First-principles data

formula & symmetry & case & functional & Eb of one added B atom [eV] & ΔV_rel(B_i) [Å^3] & change in total magnetization of the cell upon insertion of one B atom [μB] \\
\hline
orthorhombic intermetallic MoNi₂Rh & No. 25 & boron in an interstitial position & r2SCAN & -0.50 & 6.9 & 0.00 \\